Simulation summary

[SevenNet-l3i5 (machine-learned potential)] TlAsF4 (C2) (remark: without LO-TO splitting): highest-frequency Γ mode without LO–TO splitting = 571 cm^-1
[PBEsol] ordered Al₀.₂₅Ga₀.₇₅S (C2) (remark: without LO-TO splitting): highest-frequency Γ mode without LO–TO splitting = 426 cm^-1